Computed values

Q: What does RPBE ΔSCF on r²SCAN+rVV10 geometries give for a surface Mo atom (bonded to 10 Mo, and to N and Hf of the adsorbate; 0.1 Å above the adsorbate-free surface's top heavy atom) beside intact adsorbed Hf(NMe2)4 on adsorbate-free Mo(110) (coverage = 0.89/nm2) (remark: its lab check passed, but had no case like this)?
A: The Mo 3d5/2 XPS peak position on a Fermi-referenced binding-energy scale calibrated with one measured line is 227.70 eV and the Mo 3d5/2 core-level shift with respect to the substrate line is -0.20 eV.